Simulation summary

r2SCAN run on nickel monoaluminide (#221), uniaxial tension along [100] superimposed on a constant hydrostatic tensile stress of 2 GPa, other stress components relaxed, stress and strain relative to the hydrostatic state finished: distance between the Ni-Ni neighbours that the load stretches most (at 27.5% tensile strain) = 3.661 Å, distance between the Ni-Ni neighbours that the load stretches most (at 30% tensile strain) = 3.733 Å, distance between the Ni-Ni neighbours that the load stretches most (at 32.5% tensile strain) = 3.805 Å, distance between the Ni-Ni neighbours that the load stretches most (at 35% tensile strain) = 3.876 Å, distance between the Ni-Ni neighbours that the load stretches most (at 37.5% tensile strain) = 3.948 Å